First-principles data

## the reaction WCl6* → WCl5* + Cl* on Si-terminated tetragonal WSi2(112) precovered with 14.5 Si per nm², 1.24 nm² cell
rev-vdW-DF2 results
remark: the layer rearranges into a lower form than its reference; the search may have missed a lower arrangement of the layer
tungsten-chlorine distance in the activated complex (bond being broken): 3.26 Å
magnitude of the imaginary vibrational wavenumber at the saddle point, slab kept rigid: 28 cm-1
Bader charge on the adsorbate in the transition state (net): -1.30 e
E_ZPE(TS) − E_ZPE(IS): 0.00 eV